Simulation summary

At the DFT-PBEsol level, the (100) surface of CaCoSb2 in P4/nmm (8.5 Å film) shows a γ$_{surf}$ of 0.77 J/m^2. According to hybrid DFT (HSE06), the (010) facet of Ti$_{3}$ZrN$_{2}$ in Amm2 (13.9 Å film) (remark: doubtful: it includes the strain energy of another functional's geometry) has a γ$_{surf}$ of 2.24 J/m^2. At the DFT (r2SCAN) level, the (001) facet of SnPdS in P2$_{1}$3 (12.2 Å film) shows a γ$_{surf}$ of 0.73 J/m^2. According to hybrid DFT (HSE06), the (11$\bar{2}$0) facet of SnPb$_{2}$SSe$_{2}$ in P$\bar{3}$m1 (4.2 Å film) (remark: doubtful: it includes the strain energy of another functional's geometry) has a γ$_{surf}$ of 0.14 J/m^2. At the DFT (r2SCAN) level, the (10$\bar{1}$1) facet of Mo$_{4}$W$_{8}$V in R$\bar{3}$m (7.6 Å film) shows a γ$_{surf}$ of 3.79 J/m^2. At the WC level, the (100) facet of MgBaS$_{2}$ in Pmmn (12.5 Å film) (remark: doubtful: it includes the strain energy of another functional's geometry) shows a γ$_{surf}$ of 0.62 J/m^2. According to DFT (LDA), the (101) facet of Pt$_{3}$Sc$_{2}$Ca in P4/mmm (12.4 Å film) (remark: doubtful: it includes the strain energy of another functional's geometry) has a γ$_{surf}$ of 1.87 J/m^2. At the DFT-PBEsol level, the (110) facet of InHf$_{5}$ in P4/mmm (4.4 Å film) shows a γ$_{surf}$ of 1.58 J/m^2.